DFT results

With DFT (r2SCAN), we obtain for SmCuPb (P6$_3$/mmc) a d$_{NN}$(Cu–Pb) of 2.64 Å and a d$_{NN}$(Sm–Cu) of 3.28 Å.
With DFT (r2SCAN), we obtain for CeYCu$_2$Si$_2$ (P-3m1) a d$_{NN}$(Cu–Si) of 2.39 Å, a d$_{NN}$(Y–Cu) of 3.04 Å and a d$_{NN}$(Ce–Si) of 3.15 Å.
With DFT (r2SCAN), we obtain for MnSc3N4 (Cmmm) a d$_{NN}$(Mn–N) of 2.07 Å and a d$_{NN}$(Sc–N) of 2.16 Å.
With DFT (r2SCAN), we obtain for Ag$_{12}$Ga$_6$Al (R-3) a d$_{NN}$(Ag–Ga) of 2.79 Å and a d$_{NN}$(Ag–Al) of 2.84 Å.
Calculations on Mg2CrV3O11 (P-1) with r2SCAN+U yield a d$_{NN}$(V–O) of 1.63 Å, a d$_{NN}$(Cr–O) of 1.90 Å and a d$_{NN}$(Mg–O) of 2.03 Å.
With DFT (r2SCAN), we obtain for La$_2$YMg$_2$ (Cmmm) a nearest-neighbour La–La distance of 3.24 Å and a d$_{NN}$(Y–Mg) of 3.26 Å.
With DFT (r2SCAN), we obtain for V$_3$Zn$_3$C (Fd-3m) a d$_{NN}$(V–C) of 2.04 Å and a nearest-neighbour Zn–Zn distance of 2.41 Å.
With DFT (r2SCAN), we obtain for Sr$_7$Pd$_4$O$_{15}$ (Pc) a d$_{NN}$(Pd–O) of 1.95 Å and a d$_{NN}$(Sr–O) of 2.37 Å.
With DFT (r2SCAN), we obtain for Cs2SrHgF6 (Fm-3m) a d$_{NN}$(Hg–F) of 2.30 Å, a d$_{NN}$(Sr–F) of 2.37 Å and a d$_{NN}$(Cs–F) of 3.30 Å.
Calculations on EuScAs (I4/mmm) with DFT (r2SCAN) yield a d$_{NN}$(Sc–As) of 2.87 Å and a d$_{NN}$(Eu–As) of 3.19 Å.
Calculations on Tl2Cd2TeO6 (C2/m) with DFT (r2SCAN) yield a d$_{NN}$(Te–O) of 1.95 Å, a d$_{NN}$(Cd–O) of 2.31 Å and a d$_{NN}$(Tl–O) of 2.75 Å.
With DFT (r2SCAN), we obtain for La$_8$ZnAl$_2$ (Immm) a nearest-neighbour La–La distance of 2.90 Å, a d$_{NN}$(La–Al) of 3.31 Å and a d$_{NN}$(La–Zn) of 3.34 Å.
Calculations on C$_4$H$_{16}$Mn$_2$N$_2$O$_{14}$P$_2$ (P2$_1$/c) with r2SCAN+U+rVV10 yield a d$_{NN}$(H–O) of 0.98 Å, a d$_{NN}$(N–H) of 1.03 Å, a d$_{NN}$(H–C) of 1.09 Å, a d$_{NN}$(C–O) of 1.25 Å, a d$_{NN}$(P–O) of 1.52 Å and a d$_{NN}$(Mn–O) of 2.10 Å.
With r2SCAN+U, we obtain for barium cuprate (P3$_1$21) a d$_{NN}$(Cu–O) of 1.87 Å and a d$_{NN}$(Ba–O) of 2.65 Å.
With r2SCAN+rVV10, we obtain for Na$_2$ScCl$_5$ (Cmcm) a d$_{NN}$(Sc–Cl) of 2.40 Å and a d$_{NN}$(Na–Cl) of 2.68 Å.
Calculations on (C$_4$H$_6$O$_2$N$_2$)(C$_2$H$_2$O$_4$)·2H$_2$O (P-1) with r2SCAN+rVV10 yield a d$_{NN}$(H–O) of 0.98 Å, a d$_{NN}$(H–N) of 1.03 Å, a d$_{NN}$(C–H) of 1.09 Å and a d$_{NN}$(C–O) of 1.22 Å.
Calculations on MnRhPt$_2$ (P4/mmm) with DFT (r2SCAN) yield a d$_{NN}$(Mn–Rh) of 2.73 Å and a nearest-neighbour Pt–Pt distance of 2.73 Å.
Calculations on Zr$_4$Mn$_4$Si$_7$ (I4/mmm) with DFT (r2SCAN) yield a nearest-neighbour Si–Si distance of 2.41 Å, a d$_{NN}$(Mn–Si) of 2.42 Å and a d$_{NN}$(Zr–Si) of 2.76 Å.
Calculations on LaY$_5$Ag$_6$ (Cmmm) with DFT (r2SCAN) yield a d$_{NN}$(Y–Ag) of 3.09 Å and a d$_{NN}$(La–Ag) of 3.22 Å.
With DFT (r2SCAN), we obtain for BaIrIn (P2$_1$/c) a d$_{NN}$(Ir–In) of 2.59 Å and a d$_{NN}$(Ba–Ir) of 3.09 Å.
Calculations on Bi2Pd(SeO3)4 (P21/c) with DFT (r2SCAN) yield a d$_{NN}$(Se–O) of 1.69 Å, a d$_{NN}$(Pd–O) of 2.01 Å and a d$_{NN}$(Bi–O) of 2.27 Å.
With DFT (r2SCAN), we obtain for Fe2Rh3Pt4 (C2/m) a d$_{NN}$(Fe–Rh) of 2.65 Å, a d$_{NN}$(Rh–Pt) of 2.69 Å and a nearest-neighbour Pt–Pt distance of 2.71 Å.
With r2SCAN+U, we obtain for CuNiPtO$_4$ (Imma) a d$_{NN}$(Cu–O) of 1.93 Å, a d$_{NN}$(Pt–O) of 2.01 Å and a d$_{NN}$(Ni–O) of 2.02 Å.
Calculations on BaInGa$_2$Sn (Imm2) with DFT (r2SCAN) yield a d$_{NN}$(Ga–Sn) of 2.73 Å, a nearest-neighbour Ga–Ga distance of 2.75 Å, a d$_{NN}$(In–Ga) of 2.75 Å and a d$_{NN}$(Ba–In) of 3.63 Å.
Calculations on Ce$_2$Si$_2$IBr (P3m1) with r2SCAN+rVV10 yield a nearest-neighbour Si–Si distance of 2.39 Å, a d$_{NN}$(Ce–Br) of 3.05 Å, a d$_{NN}$(Ce–Si) of 3.07 Å and a d$_{NN}$(Ce–I) of 3.22 Å.
Calculations on NaCdPS$_4$ (I-4) with r2SCAN+rVV10 yield a d$_{NN}$(P–S) of 2.05 Å, a d$_{NN}$(Cd–S) of 2.54 Å and a d$_{NN}$(Na–S) of 2.70 Å.
With r2SCAN+U, we obtain for AlW$_2$MoO$_8$ (P2/c) a d$_{NN}$(Al–O) of 1.86 Å, a d$_{NN}$(W–O) of 1.86 Å and a d$_{NN}$(Mo–O) of 2.08 Å.
With r2SCAN+rVV10, we obtain for YAu2Te3 (C2/m) a d$_{NN}$(Au–Te) of 2.67 Å and a d$_{NN}$(Y–Te) of 3.02 Å.
Calculations on Hg$_2$Mo$_2$TeO$_9$ (P2$_1$/c) with DFT (r2SCAN) yield a d$_{NN}$(Mo–O) of 1.70 Å, a d$_{NN}$(Te–O) of 1.88 Å and a d$_{NN}$(Hg–O) of 2.16 Å.
Calculations on Ag$_2$GeSiS$_4$ (Pmn2$_1$) with DFT (r2SCAN) yield a d$_{NN}$(Si–S) of 2.11 Å, a d$_{NN}$(Ge–S) of 2.40 Å and a d$_{NN}$(Ag–S) of 2.53 Å.
Calculations on GdYO2Cl2 (P4mm) with DFT (r2SCAN) yield a d$_{NN}$(Y–O) of 2.24 Å, a d$_{NN}$(Gd–O) of 2.28 Å, a d$_{NN}$(Gd–Cl) of 3.08 Å and a d$_{NN}$(Y–Cl) of 3.09 Å.
Calculations on Rb$_2$HgIn$_2$I$_6$ (P-1) with r2SCAN+rVV10 yield a d$_{NN}$(Hg–In) of 2.70 Å, a d$_{NN}$(In–I) of 2.80 Å and a d$_{NN}$(Rb–I) of 3.67 Å.